Formula; Space group; Case; Method; Remark; Net magnetic moment [μB per atom]
cubic TiMnPtIn; F-43m; -; TASK; doubtful; 0.74
orthorhombic NiSeO3; Pnma; -4.5% biaxial strain in the (001) plane; PBEsol+U; not the ground state; 0.40
tetragonal FePt5; P4/mmm; spins up-up-down; TM; -; 0.18
tetragonal Au2MnGeSe4; I-42m; -; r2SCAN; -; 0.62
hexagonal UCuGa; P63/mmc; -; HSE06; -; 0.91
tetragonal YbMnSb2; P4/nmm; spins 90° spiral; BLYP; 4f moments left out; 0.00
NiAg2Mn2O6; R3; at 4 GPa; r2SCAN; -; 0.18
U2RuGa8; P4/mmm; -; PBEsol+SOC; "not the ground state; doubtful"; 0.20